At the r²SCAN+SOC level, the (100) face of SrRuIrSi2 in I-4m2 (d_slab = 12.5 Å) shows an electronic DOS in a window of about ±0.2 eV centered on the Fermi energy of 0.464 states/eV per atom.